Simulation summary

Q: What does r2SCAN meta-GGA give for Hf2Ge (I4/mcm)?
A: The mean atomic volume is 19.2 Å³ per atom.

Q: What does HSE06+D3 give for MgSeO3 (R-3)?
A: The mean atomic volume is 12.8 Å³ per atom.

Q: What does r2SCAN+rVV10 give for Ba2Ru3ZnP4 (P42/mcm)?
A: The mean atomic volume is 19.9 Å³ per atom.

Task: estimate the r2SCAN meta-GGA result for NdThP3Se (P2/m).
Answer: mean atomic volume 23.3 Å³ per atom